Calculated properties

[r2SCAN+rVV10] AsH3 on clean Si0.5Ge0.5(100), p(2×2) reconstruction with asymmetric (buckled) dimers, not dissociated, surface concentration 0.82E14 cm-2 (remark: one random arrangement of the alloy; at best metastable, as a reacted form is lower in r2SCAN+rVV10): shortest As-Si bond length between adsorbate and surface = 2.42 Å, largest As-H bond length change upon adsorption = -0.016 Å